Calculated properties

SevenNet-0 (machine-learned potential) run on Ba6RuOsN6O in No. 146 finished: polycrystalline shear modulus in the Voigt-Reuss-Hill approximation = 13.25 GPa, polycrystalline Young's modulus (Hill) = 35.24 GPa, max. Γ phonon freq. (computed cell) = 719.7 cm⁻¹, energy of mixing ΔE_mix (reference states: Ba6Os2N6O and Ba6Ru2N6O, both in space group R-3) = -1.503 meV atom⁻¹, Poisson's ratio (Voigt–Reuss–Hill average) = 0.330, v_L (polycrystal) = 2.954 km s⁻¹
r2SCAN run on ordered Cd0.8Zn0.2Se in No. 160 finished: CBM effective mass = 0.10 m_0
r²SCAN+SOC run on CaZn2GaSi in No. 119, (100)-oriented surface, 8.0 Å film finished: WF = 4.02 eV
PBEsol run on Gd2Ge2O7 in No. 12, (110)-oriented surface, 11.1 Å film finished: average nearest-neighbor distance ⟨d_NN⟩ = 1.841 Å, extent of the slab's atomic coordinates along the surface normal = 9.928 Å, shortest interatomic distance = 1.735 Å
HISS run on PtAgCuAl3 in No. 25, Mn_Cu defect, 1 in 4 finished: D(E) averaged from about 0.4 eV below to about 0.4 eV above E_F = 0.340 states/eV per atom, DOS spin polarization near E_F = -2.46 %, net spin magnetisation per cell = 4.082 μ_B, maximum atom-resolved spin moment = 4.274 μ_B
PBEsol run on V2S3 in No. 2, Br_S defect (site 2 of 3), 1 in 18 finished: D(E) averaged from about 0.4 eV below to about 0.4 eV above E_F = 0.628 states/eV per atom, DOS spin polarization near E_F = 15.32 %, net spin magnetisation per cell = 7.055 μ_B, maximum atom-resolved spin moment = 1.529 μ_B
r²SCAN+rVV10 run on YZnNiGe2 in No. 119, (100)-oriented surface, 4.0 Å film finished: computed band gap = 0.00 eV
HSEsol run on In8N3As5 in I-4m2, Te substituting for As (site 2 of 2), 1 in 10 finished: D(E) averaged from about 0.4 eV below to about 0.4 eV above E_F = 0.074 states/eV per atom
r2SCAN run on Hf3Fe2Cu in No. 123, (110)-oriented surface, 6.6 Å film finished: surface energy σ = 2.19 J m-2
PBEsol+DMFT run on Ti4Ta2C5 in C2/m, (110) surface, 4.4 Å film finished: largest long-lived d-shell local moment in the paramagnetic state = 0.099 μ_B, largest instantaneous d-shell magnetic moment = 1.541 μ_B, mass enhancement m*/m = 1.068
r²SCAN+D3(BJ)-ATM run on Mg3Y2 in No. 123, (110)-oriented surface, 10.5 Å film finished: D(E) averaged from about 0.2 eV below to about 0.2 eV above E_F = 0.999 states/eV per atom
HSE06 run on Sc2HfP2 in P4/mbm, Te substituting for P, 1 in 16 (remark: doubtful: it includes the strain energy of another functional's geometry) finished: ΔE_sub = 1.64 eV